Calculated properties

| Formula | System | Method | Remark | Segregation energy at the most favourable site relative to the corresponding bulk RuAl site, negative if bound [eV] |
|---|---|---|---|---|
| O occupying an interstitial site at the CsCl-type RuAl Σ5 (210)/[001] symmetric tilt grain boundary | 0.84 solute atoms per nm² | RPBE | not checked against measurements | -0.88 |